[rev-vdW-DF2] CH₃O on EtCp-precovered Ir(211) (1.6 EtCp/nm²), slab area 1.82 × 10⁻¹⁴ cm² per cell: net Bader charge of the adsorbate = -0.44 e, adsorption-induced work function change = -0.10 eV, top harmonic vibrational frequency of the adsorbed species = 2985 cm-1
[rev-vdW-DF2] oxygen adatom on CH₂CHCH₂-precovered rhodium (211) (2.8 × 10¹⁴ CH₂CHCH₂ per cm²), slab area 1.07 × 10⁻¹⁴ cm² per cell (remark: the layer rearranges into a higher form than its reference, and a lower one may exist): net Bader charge of the adsorbate = -0.76 e, adsorption-induced work function change = 0.20 eV, top harmonic vibrational frequency of the adsorbed species = 535 cm-1
[rev-vdW-DF2] Mo(acac)3 adsorbed on O-precovered Mo(110) (9.1 O/nm²), 1.75 nm² cell, acac: acetylacetonate: net Bader charge of the adsorbate = -1.15 e, adsorption-induced work function change = -1.68 eV, top harmonic vibrational frequency of the adsorbed species = 3116 cm-1
[rev-vdW-DF2] Sc(N(CH3)2)3 adsorbed on Al/Sc-terminated Al3Sc(111) precovered with 5.4 C2H5 per nm², slab area 2.03 × 10⁻¹⁴ cm² per cell: net Bader charge of the adsorbate = 0.02 e, adsorption-induced work function change = 0.27 eV, top harmonic vibrational frequency of the adsorbed species = 2982 cm-1
[r2SCAN+rVV10] NH₂ on α-Al₂O₃(0001) after chlorination, with terminal Cl at 5.1/nm² and bridging OH at 5.1/nm², molecularly adsorbed at 0.73 per nm² (remark: at best metastable, as a reacted form is lower in r2SCAN+rVV10): net Bader charge of the adsorbate = -0.19 e, adsorption-induced change in vacuum level, ΔE_vac = -0.53 eV, unsigned net spin moment of the adsorbate by Hirshfeld population analysis = 0.62 μ_B
[rev-vdW-DF2] PF₃-precovered (3.7 nm⁻²), Si-terminated Mo₃Si(110) with adsorbed SiH₃CH₃, slab area 1.35 × 10⁻¹⁴ cm² per cell (remark: the layer rearranges into a higher form than its reference, and a lower one may exist): net Bader charge of the adsorbate = -0.19 e, adsorption-induced work function change = -0.29 eV, top harmonic vibrational frequency of the adsorbed species = 3063 cm-1
[rev-vdW-DF2] CH₃ on Ru(101̄5) at an initial Cp coverage of 1.8 nm⁻², slab area 1.69 × 10⁻¹⁴ cm² per cell: net Bader charge of the adsorbate = -0.32 e, adsorption-induced work function change = -0.06 eV, top harmonic vibrational frequency of the adsorbed species = 3000 cm-1
[rev-vdW-DF2] adsorbed NiCl on the Ni-terminated δ-phase Ni₂Si(100) slab (lattice parameters b < a < c) with a preadsorbed H coverage of 11.5 nm⁻², slab area 1.05 × 10⁻¹⁴ cm² per cell: net Bader charge of the adsorbate = -0.34 e, adsorption-induced work function change = 0.01 eV, top harmonic vibrational frequency of the adsorbed species = 241 cm-1